Calculated properties

| compound | system | theory | remark | rms width of the whole ESR spectrum from In, Ga and H hyperfine coupling [mT] | second-moment width √M2 of the full In, Ga and H ESR hyperfine envelope omitting the nucleus with the largest share of M2 [mT] | fractional spin participation ratio in a supercell of approximately 170 atoms |
|---|---|---|---|---|---|---|
| amorphous InGaZnO4 | O vacancy (charge +1; the missing O was bonded to 2 In, 1 Ga and 1 Zn; nearest metals Zn at 2.2 Å, In at 2.2 Å, In at 2.4 Å, Ga at 2.8 Å and Zn at 3.2 Å) | HSE06 on r2SCAN geometries | not checked against measurements; a learned potential made the glass; it may ionize in a larger cell; this form is never the stable one in HSE06 | 365.3 | 39.5 | 0.045 |